DFT results

K3Ca12Bi4Se3Br9 in R32, (10-10) surface by DFT (r2SCAN) -> γ_surf 0.4 J/m2
La₄Si₄O₁₃(010) in Pc by DFT (r2SCAN) (remark: perhaps lowered by a distortion) -> γ_surf 1.5 J/m2